First-principles data

* tetragonal intermetallic ZrMo4(100) slab (space group I4/m), 7.2 Å film: DFT-HSE06 D(E) averaged from about 0.2 eV below to about 0.2 eV above EF 0.638 states/eV per atom
* orthorhombic hafnium niobium titanium oxide HfNb2TiO8(100) slab (space group Imm2), 10.1 Å film: DFT-r2SCAN (remark: doubtful: a label or description may not fit the structure that was computed) work function Φ 3.9 eV
* orthorhombic intermetallic CaAgBi (space group Cmc21), Cd_Ag, 1 in 8: r²SCAN+D3(BJ)+SOC (remark: doubtful: it includes the strain energy of another functional's geometry) energy of substitution 0.7 eV
* orthorhombic lithium iron aluminum oxide Li2FeAlO4 (space group Pmn21): SCAN maximum spin magnetic moment on a single atom 4.035 μB
* monoclinic In3Ga2AsSb4 (space group Cm): HISS calculated Eg (direct) 0.588 eV, orientationally averaged effective hole mass (harmonic average) 0.082 m0
* orthorhombic intermetallic WCr(001) slab (space group Imma), 17.0 Å film: DFT-PBEsol surface energy 3.4 J/m2
* rhombohedral CsIF6 (cesium hexafluoroiodate(V)) (space group R-3), (11-20) surface, 12.2 Å film: HISS calculated Eg (direct) 5.790 eV
* rhombohedral intermetallic Sc4Ir2Rh(10-11) slab (space group R-3m), 7.6 Å film: v2-sregTM D(E) averaged from about 0.2 eV below to about 0.2 eV above EF 0.714 states/eV per atom
* tetragonal intermetallic Ti2InGa(110) slab (space group P4/mmm), 6.1 Å film: DFT-r2SCAN surface energy 1.5 J/m2
* tetragonal ZnBr2 (zinc bromide) (space group I-42d), (110) surface, 6.1 Å film: DFT-r2SCAN EA 3.4 eV
* orthorhombic Hf6TeS (space group I222): LAK calculated band-gap energy 0.0 eV
* SrLaCu2As2 (space group P-3m1), Ba substituting for Sr, 1 in 4: PET-OMat-S (machine-learned potential) energy of substitution 0.3 eV
* rhombohedral magnesium cobalt oxide MgCoO3(0001) slab (space group R-3), 18.0 Å film: DFT-PBEsol maximum spin magnetic moment on a single atom 0.746 μB
* monoclinic Pt2S3Se (space group C2/m), two-dimensional structure, 2 layers: OFR2 orientationally averaged effective hole mass (harmonic average) 0.995 m0
* hexagonal iridium boride IrB3 (space group P63/mmc): DFT-r2SCAN D(E) averaged from about 0.2 eV below to about 0.2 eV above EF 0.379 states/eV per atom
* triclinic iron germanide FeGe3 (space group P-1), V_Ge^{0} (site 2 of 3), 32-atom cell, Fe-rich: r²SCAN+rVV10 (remark: doubtful: it includes the strain energy of another functional's geometry) energy of formation 0.8 eV
* monoclinic In6Ga2TeSe7 (space group Cm), two-dimensional structure, 1 layer: r²SCAN+D3(BJ) energy of cleavage 0.3 J/m2
* orthorhombic intermetallic Ir2Ni10CuAu3 (space group Pmmm): SevenNet-l3i5 (machine-learned potential) incompressibility 198 GPa
* thortveitite-type scandium pyrogermanate, W_Sc, 1 in 8: DFT-r2SCAN (remark: doubtful: two programs disagree under PBEsol) maximum spin magnetic moment on a single atom 1.662 μB
* rhombohedral Hf4Ti3C3N4 (space group R3m), Mn_Ti (site 2 of 3), 16.7% Mn: DFT-PBEsol D(E) averaged from about 0.4 eV below to about 0.4 eV above EF 0.329 states/eV per atom, spin polarization around the Fermi energy -17.52 %, total spin magnetic moment of the cell 1.631 μB, maximum spin magnetic moment on a single atom 1.663 μB
* tetragonal Cu2ICl (space group P-4m2): GFN1-xTB (tight binding) V/N 25 Å³/atom
* tetragonal intermetallic Sc2HfIn3 (space group P4/mmm): DFT-PBEsol V/N 21 Å³/atom
* monoclinic platinum nickel germanide PtNiGe2 (space group P21/m), Au_Pt, 25% Au: DFT-r2SCAN D(E) averaged from about 0.4 eV below to about 0.4 eV above EF 0.350 states/eV per atom
* RbHgSbSe3 (space group P21/c), (001) surface, 4.2 Å film: DFT-HSE06 average nearest-neighbour interatomic distance 2.660 Å, geometric slab thickness excluding atomic radii 4.826 Å, separation of the closest pair of atoms 2.482 Å
* tetragonal intermetallic FePd8(100) slab (space group I4/mmm), 8.2 Å film: r²SCAN+rVV10 total magnetic moment per atom 0.7 μ_B/atom
* hexagonal platinum boride Pt3B (space group P6322), S_B, 1 in 6: DFT-PBEsol (remark: doubtful) energy of substitution 1.8 eV
* hexagonal hafnium silicide Hf5Si3 (space group P63/mcm): DFT-r2SCAN length of lattice vector a 7.866 Å, cell length c 5.475 Å; vs experimental value: a = 7.888, c = 5.557 Å (D8_8, possibly stabilised by C, N, O or B impurities)
* Ga6AlAs7 (space group Imm2), neutral Ga vacancy (site 3 of 3), 28-atom cell: DFT-r2SCAN calculated largest energy gap near the Fermi level 0.708 eV, calculated energy of the lowest unoccupied state relative to the highest occupied state 0.000 eV
* monoclinic Pb3SSe2 (space group P21/m): WC (remark: doubtful: the gap is so narrow that the bands may be inverted) electron band mass 0.11 m0
* monoclinic SiGeS2Se2 (space group P21): SevenNet-l3i5+D3(BJ) (machine-learned potential) E_form -0.4 eV per atom
* tetragonal neptunium osmium silicide NpOs2Si2(100) slab (space group I4/mmm), 4.1 Å film: PBEsol+SOC D(E) averaged from about 0.2 eV below to about 0.2 eV above EF 1.436 states/eV per atom, maximum spin magnetic moment on a single atom 2.163 μB, magnitude of the largest atomic orbital magnetic moment 1.933 μB
* FeRh4 (space group I4/mmm), (001) surface, 9.2 Å film: DFT-PBEsol (remark: not the ground state) D(E) averaged from about 0.2 eV below to about 0.2 eV above EF 1.655 states/eV per atom, spin polarization around the Fermi energy 3.56 %, maximum spin magnetic moment on a single atom 2.516 μB